First-principles data

When the (001) surface of NdCoGe2 (Cmcm) (4.1 Å film) is calculated with PBEsol, the film thickness t from the outermost nuclear positions is 2.819 Å and the minimum distance between any two atoms is 2.301 Å.
We ran HSE06 on the (110) Cs2ThH2S4 surface (P-1, no. 2) (13.1 Å thick film) and found that its film thickness t from the outermost nuclear positions is 13.12 Å and its minimum distance between any two atoms is 1.345 Å.
When the (11-20) surface of LuTeH (P-6m2) (9.6 Å film) is calculated with HSE06, the film thickness t from the outermost nuclear positions is 8.521 Å and the minimum distance between any two atoms is 2.051 Å.
When the (100) Cs2PdH4 surface (P42/mnm, no. 136) (6.1 Å thick film) is calculated with HSE06, the film thickness t from the outermost nuclear positions is 4.872 Å and the minimum distance between any two atoms is 1.633 Å.
We ran PBEsol on the (11-20) NdAlH6 surface (R-3m, no. 166) (6.3 Å thick film) and found that its film thickness t from the outermost nuclear positions is 5.505 Å and its minimum distance between any two atoms is 1.702 Å.
We ran HSE06 on the (001) KHSeO3 surface (P-1, no. 2) (11.7 Å thick film) and found that its film thickness t from the outermost nuclear positions is 9.958 Å and its minimum distance between any two atoms is 0.993 Å.
When the (11-20) BaMgAsH surface (P3m1, no. 156) (4.5 Å thick film) is calculated with HSE06, the film thickness t from the outermost nuclear positions is 4.688 Å and the minimum distance between any two atoms is 1.841 Å.
We ran r2SCAN on the (001) lacunar spinel V4GaSe8 surface (F-43m, no. 216) (10.0 Å thick film) (remark: doubtful: the cells may differ in a second way, such as a distortion that only some of them made, so their differences needn't come from the stated change) and found that its film thickness t from the outermost nuclear positions is 8.378 Å.